First-principles data

crystal & space group & functional & result \\
\hline
NbSbO$_{4}$ & Pnna & r2SCAN & abs(C$_{Q}$) for Sb 444 MHz; highest nuclear quadrupole resonance frequency of antimony 129 MHz \\
Ba$_{2}$CuF$_{6}$ & Cmce & r²SCAN+U & Cu atomic magnetic moment μ(Cu) 0.79 Bohr magnetons \\